Calculated properties

Task: estimate the PBE result for Al2RhRu [P4/mmm, tetragonal] (remark: without LO-TO splitting).
Answer: highest-frequency Γ mode without LO–TO splitting 340 1/cm

Task: estimate the r2SCAN result for ordered Si2.5Ge0.5C2 [Imm2, orthorhombic].
Answer: volume 12 Å³ per atom